Computed values

- a-InGaZnO4 obtained at a quenching rate of 3 K ps⁻¹, In atom (bonded to 6 O at 2.15 to 2.34 Å), defect-free, quenched sample 4: r²SCAN with semicore states (remark: such values missed their lab check, which had only other elements; a learned potential made the glass; the sign means little, as η is near 1) C_Q (e²qQ/h) of ¹¹⁵In 125 MHz